Simulation summary

Task: estimate the r2SCAN result for an In atom (bonded to 6 O; 3.99 Å from the defect) at an O vacancy holding two H (charge 0; as two H on metals; the missing O was bonded to 3 In and 1 Zn; nearest metals In at 1.7 Å, Zn at 2.3 Å, In at 2.4 Å, In at 2.7 Å and In at 3.6 Å) in amorphous InZnO_x (In/Zn = 1/3) (remark: not checked against measurements; a learned potential made the glass; with the core hole its sign may differ).
Answer: initial-state In 1s binding energy relative to the average for indium in the defect-free film -0.44 eV and In 1s binding energy shift without final-state effects, relative to the same atom in the absence of the defect 0.13 eV

Q: What does r2SCAN give for Na migration by the vacancy mechanism in Nb2N (P-31m) (on Nb's site, paired with a vacancy of Nb) (remark: not checked against measurements; activation energies built on it missed their lab check)?
A: The Em in the (001) plane is 3.64 eV, the upper bound on the migration barrier for three-dimensional diffusion is 3.96 eV and the energy of the highest solute–vacancy exchange transition state above the lowest-energy solute–vacancy pair is 1.47 eV.

Q: What does B3LYP-D4/C-PCM give for the second transition state in the aqueous cleavage of the Si-O bond of Si(CH3)(OH)2-OSi(OH)3 (a cluster model of a low-k organosilicate) by F⁻ with NH4⁺ (3 further explicit waters, etchant at 1 mol/L, its parts already together, associative path; at this point: Si-O breaks)?
A: The Si–O(leaving group) distance is 2.315 Å and the absolute value of the imaginary frequency is 159 cm-1.

Q: What does HSE06-D3(BJ)//r2SCAN+rVV10 give for the reaction Cu* + Cl* + CH3OH(g) → Cu vacancy + Cu(OCH3)(g) + HCl(g) at a top Cu atom (originally bonded to 3 Cl) on CuCl surface with (110) orientation (cell area 1.60 nm²) (remark: r2SCAN+rVV10 missed its lab check on which materials etch; the whole slab distorted, so it may not be the real surface)?
A: The overall reaction energy, normalized per atom removed is 4.40 eV.